Computed values

[r2SCAN on HSE06 geometries] m-zirconia, niobium atom occupying a zirconium lattice site complexed with a vacant oxygen site, charge 0, spin 1/2, on the O site with 4 Zr at a mean 2.21 Å, about C1 symmetry, nucleus: Zr with 6 O at 2.03 to 2.31 Å, 3.35 Å from the atom with the most spin (remark: not checked against measurements): e²qQ/h (⁹¹Zr) = -28.3 MHz